At the r²SCAN level, the neutral V_S defect in ScSiS₃ [P3̄1m] shows a M_tot(with vacancy) − M_tot(pristine) of 0.00 Bohr magnetons.

At the G0W0 with spin-orbit coupling level, AgCdAlTe3 [P-4] shows a computed band-gap energy of 1.8 eV.

At the r²SCAN level, AgGeAsS [R3m] shows a bulk elastic modulus of 62 GPa.

At the the study of doping limits (r2SCAN+rVV10, against HSE06's band edges) level, Cu2ZnSnTe3S [Cm] shows an E_CBM − E_pin for n-type doping of 0.14 eV and a p-type Fermi-level pinning energy above the valence-band maximum of -0.22 eV.

At the r2SCAN+rVV10 level, CoSbSe [P2/m] shows a volume per atom of 19 Å³ per atom.

According to r²SCAN, a neutral N vacancy in HfTaN2 [Pbcm] (N-rich) has a ΔE_f of 3.1 eV.

At the r²SCAN level, the Bᵢ defect in V₄GaC₃ [P6₃/mmc] shows a net cell magnetic moment change ΔM for one added B atom of 0.00 Bohr magnetons.

According to r2SCAN+rVV10, La4Cu3Sb8 [I-42m] has a magnetic moment per atom of 0.0 μ_B/atom.

According to r2SCAN+rVV10, Co₅Ni [P6̄2m] has a maximum magnetic moment on an individual atom of 1.90 Bohr magnetons, a magnetic polarization J of 1.75 T, an absolute DOS spin polarization at E_F of 69 % and an energy advantage of parallel spin alignment over the best alternative arrangement of 148 meV per magnetic atom.

At the r2SCAN+rVV10 level, a CoSi₃P₃(102) slab [P2₁] (remark: about 0.4 eV less on a face of like energy) shows a semilocal electron affinity χ = E_vac − E_C of 4.42 eV and a VBM depth below vacuum (semi-local functional) of 5.91 eV.

At the r²SCAN level, TiV₄W [C2/m] shows a maximum magnetic moment on an individual atom of 1.30 Bohr magnetons, a magnetic polarization J of 0.00 T, an absolute DOS spin polarization at E_F of 0.00 % and an energy advantage of parallel spin alignment over the best alternative arrangement of -45 meV per magnetic atom.

At the r²SCAN level, the (100) surface of Mn5Co3 [Cmmm] (remark: on the MnCo side of (100), next to Co and Mn) shows a DFT-r2SCAN reaction barrier for N₂ dissociation from the adsorbed molecular precursor of 1.13 eV, a r²SCAN barrier height E_b for dissociative chemisorption of gaseous N₂ of 0.12 eV, an E_ads(dissociated N₂, adjacent fragments, r2SCAN) of -1.91 eV and an E_TS for N₂ dissociation in r2SCAN of 0.12 eV.

At the r2SCAN+rVV10 level, Ba₃AsP₂ [P6̄2m] shows a computed band-gap energy of 0.8 eV.

According to r²SCAN, La₂Rh₆P [Fm3̄m] has a shear modulus G of 37 GPa and a Young's modulus of 102 GPa.

According to r2SCAN+rVV10, Y3As2Te [P-3m1] has a mass per unit volume of 5.81 g/cm³, a formation energy ΔE_cp relative to the most competing phases of 1 meV atom⁻¹, an energy of cohesion of 5.42 eV per atom and a Fermi-level density of states of 0.23 per eV per atom.

At the Boltzmann equation in PET-MAD, on a structure that the potential relaxed and DFT didn't level, ZrTiSe₄ [P2/m] (temperature: 300) shows an average phonon linewidth as a percentage of frequency at room temperature from a BTE calculation with a machine learning potential (MLP) of 10.50 %.

At the RPBE level, the (100) surface of Cu2CdSiSe2S2 [C2] shows a H adsorption energy (RPBE) of 1.39 eV.

At the r2SCAN+U level, Gd₃FeO₆ [Cmc2₁] (remark: the magnetic order is undecided) shows a maximum magnetic moment on an individual atom of 6.86 Bohr magnetons, a magnetic polarization J of 0.75 T and an energy advantage of parallel spin alignment over the best alternative arrangement of -13 meV per magnetic atom.

According to r²SCAN, K₂ThTe₃ [C2/m] has a mass per unit volume of 4.86 g/cm³, a formation energy ΔE_cp relative to the most competing phases of -178 meV atom⁻¹ and an energy of cohesion of 3.91 eV per atom.

According to r2SCAN+rVV10, ScAl2Ge [I4/mmm] has a mass per unit volume of 4.14 g/cm³, a formation energy ΔE_cp relative to the most competing phases of 39 meV atom⁻¹, an energy of cohesion of 4.39 eV per atom and a Fermi-level density of states of 0.26 per eV per atom.

At the r2SCAN+U, at the ground state's structure level, calcium orthosilicate [Fd3̄m] shows an estimated depth of the Eu²⁺ 5d level below the conduction band minimum of 0.58 eV.

According to r²SCAN, the (02-21) surface of GeSi3O8 [P3221] has a surface energy of 1.6 J m⁻².

At the r²SCAN level, MnTi₁₅S₃₂ [Cm] shows a bulk elastic modulus of 51 GPa.

At the a hydrogen-like model (on r2SCAN's band mass) level, C on P's site in CuAu-ordered InGaP2 [P-4m2] (remark: a hydrogen-like estimate) shows an acceptor CTL w.r.t. VBM of 0.04 eV and a deepest defect level measured from the nearest band edge of 0.04 eV.

According to r²SCAN, double perovskite NaLa₂IrO₆ (remark: the magnetic order is undecided) has a magnetic moment per atom of 0.2 μ_B/atom.

According to the study of adsorption in HSE06 (starting from r2SCAN+rVV10's structures), a SbAsSe₃(001) slab [Pnma] has an E_ads of CO (HSE06) of -0.02 eV.

At the r²SCAN level, the (221) surface of Ca2BiVO6 [Cmc21] shows a surface energy of 0.8 J m⁻².

According to r²SCAN, NaGeSb [P6₃mc] has a magnetic moment per atom of 0.0 μ_B/atom.

According to r2SCAN+U, bismuth cobaltate [Pnma] has a volume per atom of 12 Å³ per atom.

At the r²SCAN level, a HoPtIn(303̄2) slab [P6̄2m] shows a WF of 3.8 eV.

According to HSE, BaMg₂S₃ [Immm] has a computed band-gap energy of 2.9 eV.

At the r2SCAN+U, with HSE06's ε∞ level, cobalt(II) aluminate [Fd3̄m] shows a maximum zone-center phonon frequency with LO-TO splitting of 832 1/cm.